DFT results

When the Mg_Al defect (next to 2 As and 2 P) in Al₂Ga₃P₃As₂ (Cm) (25% Mg substitution) is calculated with PBEsol, the calculated largest energy gap near the Fermi level is 1.120 eV and the calculated highest occupied to lowest unoccupied eigenvalue gap is 0.000 eV.